Hf₃S₂Te₄ in P3m1; r2SCAN+rVV10; electronic density of states N(EF) with SO coupling 0.13 per eV per atom
GaHf₂Pt₉ in P4/mmm; r2SCAN meta-GGA; electronic density of states N(EF) with SO coupling 0.36 per eV per atom
ScHfZnAl in P4mm; r2SCAN meta-GGA; electronic density of states N(EF) with SO coupling 0.35 per eV per atom; E_coh (SOC) 4.14 eV atom⁻¹
La6NiSb2 in P-62m; r2SCAN+rVV10; electronic density of states N(EF) with SO coupling 0.84 per eV per atom
Al₃HfNiRh₂Ti₂ in Amm2; r2SCAN meta-GGA; electronic density of states N(EF) with SO coupling 0.22 per eV per atom; E_coh (SOC) 5.35 eV atom⁻¹
Pd₂Sn in P6₃/mmc; r2SCAN meta-GGA; electronic density of states N(EF) with SO coupling 0.42 per eV per atom
Au3ZnSb2 in I4/mmm; r2SCAN meta-GGA; electronic density of states N(EF) with SO coupling 0.40 per eV per atom
CaZrBi2 in R-3m; r2SCAN+rVV10; electronic density of states N(EF) with SO coupling 0.26 per eV per atom
IrSc₃Si₃ in C2/m; r2SCAN meta-GGA; electronic density of states N(EF) with SO coupling 0.45 per eV per atom; E_coh (SOC) 5.62 eV atom⁻¹
TaV5Mn6 in Cmmm; r2SCAN meta-GGA; electronic density of states N(EF) with SO coupling 0.58 per eV per atom; E_coh (SOC) 4.34 eV atom⁻¹
Ag₅PdTe₆ in C2/m; r2SCAN+rVV10; electronic density of states N(EF) with SO coupling 0.48 per eV per atom
VNi2Pt2 in C2/c; r2SCAN meta-GGA; electronic density of states N(EF) with SO coupling 0.99 per eV per atom; E_coh (SOC) 5.13 eV atom⁻¹
CHfSeZr in P6̄m2; r2SCAN meta-GGA; electronic density of states N(EF) with SO coupling 0.16 per eV per atom
AuPd₄Sc₅ in P4/mmm; r2SCAN meta-GGA; electronic density of states N(EF) with SO coupling 0.67 per eV per atom
PtSe2 in Cmcm; r2SCAN meta-GGA; electronic density of states N(EF) with SO coupling 0.31 per eV per atom
Pt3GaB in R32; r2SCAN meta-GGA; electronic density of states N(EF) with SO coupling 0.28 per eV per atom